crystal; space group; case; functional; remark; result
CsBeBr3; C2/m; Te substituting for Br (5-fold site), 1 in 24; DFT-r2SCAN; -; "total spin magnetic moment of the cell 1 Bohr magnetons; maximum site-projected spin moment 0.375 Bohr magnetons"
Cu3Nb2O8; P-1; Au substituting for Cu (site 1 of 2), 1 in 6; DFT-r2SCAN; "not the ground state; doubtful: two programs disagree under PBEsol"; total spin magnetic moment of the cell 4 Bohr magnetons